Calculated properties

1. TiVSi2 (Immm): DFT (PBEsol) formation enthalpy -0.5 eV atom⁻¹
2. tetragonal LaPd2B2C (I4/mmm, no. 139): MS-PBEl density of states within about 0.2 eV of the Fermi energy 0.359 states/eV per atom
3. hexagonal ordered Ba0.25Ca0.75Se (P6_3/mmc, no. 194): DFT (PBEsol) elastic stiffness coefficient c13 31.58 GPa, elastic stiffness coefficient c33 86.31 GPa, elastic stiffness coefficient c44 36.73 GPa, νH 0.243, polycrystalline longitudinal sound velocity 4.495 km s⁻¹, transverse wave speed cT in a polycrystalline solid 2.618 km s⁻¹
4. tetragonal Ti2As (P4/nmm, no. 129): r2SCAN meta-GGA theoretical density 5.954 g/cm³, mean nearest-neighbour distance 2.600 Å, a-axis lattice constant 3.645 Å, c 7.162 Å, first-shell ⟨d⟩ at the Ti site 2.632 Å